Calculations on F on the O site complexed with Ti on the Zr site in monoclinic zirconium dioxide [P2$_1$/c] (charge 0, spin 1/2, on the O site with 3 Zr at a mean 2.09 Å, about C1 symmetry, nucleus: Ti with 6 O at 2.03 to 2.27 Å and 1 F at 2.14 Å, part of the defect and with the most spin) with HSE06 hybrid DFT (remark: not checked against measurements) yield a quadrupole coupling constant eQV_zz/h for titanium-47 of 53.2 MHz and an EFG asymmetry parameter η of 0.68.
Calculations on the (01-12) surface of TaN [P-6m2] (WC-type structure, 16.3 Å slab, cut between atomic planes 0.42 Å apart, with N outermost on one side and Ta on the other, reconstructed in a cell of 2.94 × 11.69 Å, on the side cut with Ta outermost, for the outermost Ta atom) with r2SCAN meta-GGA (remark: r2SCAN probably overstates the clean faces' magnetism) yield a net Bader charge of 0.97 e, a nearest Ta–N separation of 2.124 Å and an on-site magnetic moment m of 0.47 μ_B.
Calculations on Ir migration by the interstitial mechanism in Hf [P63/mmc] with PBEsol on r2SCAN geometries (remark: not checked against measurements; a lower path may be missing) yield a dissolution energy of Ir at the rate-limiting saddle point (reference: bulk iridium) of 1.38 eV.
Calculations on Pca2₁ HfO$_2$ with Ca on 6.25% and Ta on 12.5% of the cation sites (fully relaxed, one Hf$_{26}$Ta$_4$Ca$_2$O$_{64}$ special quasirandom structure (SQS), single-domain, x_1 along the long axis and x_3 along P, with P referenced to fluorite) with HSE06 hybrid DFT (remark: not checked against measurements) yield a piezoelectric modulus e$_{33}$ of -1.27 C m⁻², a piezoelectric modulus e$_{31}$ of -2.17 C m⁻², a piezoelectric modulus e$_{32}$ of -1.46 C m⁻², a piezoelectric modulus e$_{15}$ of -0.25 C m⁻² and a piezoelectric modulus e$_{24}$ of 0.78 C m⁻².
With r2SCAN meta-GGA, we obtain for an O atom (bonded to 3 Ga; 2.96 Å from the defect) at interstitial H (charge -1; as a hydroxyl; nearest metals Ga at 2.4 Å, In at 2.8 Å, Ga at 2.9 Å, Ga at 3.1 Å and Ga at 3.4 Å) in amorphous In-Ga mixed oxide with a molar In-to-Ga ratio of 1:2 (remark: not checked against measurements; a learned potential made the glass; metals trap two of the electrons, and in HSE06 such forms are almost never as stable as charge +1; without the cell's charged background, about 0.2 eV higher per unit of positive charge; with the core hole its sign may differ) an initial-state O 1s binding energy relative to the average for oxygen in the defect-free film of -0.11 eV and a ΔE$_B$(O 1s, initial state) with respect to the same site in the defect-free cell of 0.15 eV.
Calculations on SiH$_3$SiH$_2$SiH$_2$ adsorbed on a silicon-terminated TaSi$_2$(10-12) slab precovered with 7.9 bromine atoms per nm² (1.53 nm² of surface per periodic cell) with r2SCAN+rVV10//rev-vdW-DF2 (remark: the same calculation in rev-vdW-DF2 missed its lab check on clean surfaces; the surface itself rearranges; the layer rearranges into a higher form than its reference, and a lower one may exist; the layer has a lower arrangement that the search missed; may include a further rebuilding of the surface) yield a formation energy relative to SiH$_4$(g) and H$_2$(g) of 0.02 eV.
Calculations on Ni on Pt's site beside a vacancy of Se in free-standing monolayer 1T-PtSe2 with r2SCAN+rVV10 (remark: depends on the cell's size; not checked against measurements) yield a formation energy when neutral (from fcc Ni, fcc Pt and solid Se) of 2.32 eV.
Calculations on the reaction of SiHCl$_3$ with HBr to form SiHBrCl$_2$ and HCl in the gas phase with PW6B95-D3(BJ)//ωB97X-D3(BJ) (remark: the same calculation in ωB97M-V missed its lab check on activation energies) yield a singlet TS enthalpy relative to isolated reactants (T = 298 K) of 147.5 kJ mol⁻¹.